DFT results

| Formula | Space group | Method | Result |
|---|---|---|---|
| K2AuCuSe2 | C2/m | DFT (LDA) | lowest ω_opt(Γ) (< 0 if imaginary) 22.80 cm^-1 |
| NaTl2NbSe4 | I-42m | DFT-PBEsol | lowest ω_opt(Γ) (< 0 if imaginary) 30.24 cm^-1; mean electronic dielectric constant ε∞ 8.476; directionally averaged long-wavelength refractive index 2.911; optical birefringence (extraordinary minus ordinary) -0.313 |